{"compound": "γ-InSe", "method": "r2SCANh", "computed band-gap energy [eV]": 1.25, "expt.": "band gap 1.32 eV (rhombohedral, indirect)"}